compound, symmetry, functional, result
hexagonal CaY2Au6, No. 191, r2SCAN meta-GGA, avg. Bader charge (Ca) 1.46 e; avg. Bader charge (Y) 1.83 e; avg. Bader charge (Au) -0.85 e
monoclinic C5H6ClN3, No. 14, r2SCAN+rVV10, hole effective mass along [010] 4.8 m_0; hole effective mass at 3° from the normal to the bc plane 6.4 m_0; hole effective mass at 3° from the c axis 16 m_0
orthorhombic MgRhCuGa, No. 47, r2SCAN meta-GGA, imaginary part of the interband dielectric function at 0.5 eV 37; imaginary part of the interband dielectric function at 0.75 eV 25; imaginary part of the interband dielectric function at 1 eV 22; imaginary part of the interband dielectric function at 1.25 eV 14; imaginary part of the interband dielectric function at 1.5 eV 8.8; imaginary part of the interband dielectric function at 2 eV 6.3
orthorhombic Y2AuGe, No. 38, r2SCAN meta-GGA, elastic tensor component C11 143 GPa; elastic tensor component C12 68.9 GPa; elastic tensor component C13 58.3 GPa; elastic tensor component C22 134 GPa; elastic tensor component C23 46.2 GPa; elastic tensor component C33 162 GPa